Computed values

Crystal & System & Functional & Mean QTAIM charge q(Hf) of 4 atoms 3.4 Å from the centre of the defect [e] & Bader partial charge q on one hafnium atom lying 3.5 Å from the defect center [e] & Bader partial charge q on one hafnium atom lying 3.6 Å from the defect center [e] & Bader partial charge q on one oxygen atom lying 3.6 Å from the defect center [e] & Bader partial charge q on one hafnium atom lying 4.0 Å from the defect center [e] & Mean QTAIM charge q(O) of 2 atoms 5.4 Å from the centre of the defect [e] \\
\hline
monoclinic hafnium oxide & Zr$_{\mathrm{Hf}}$ defect, q = 0 & DFT (r2SCAN) & 2.65 & 2.65 & 2.65 & -1.29 & 2.65 & -1.35 \\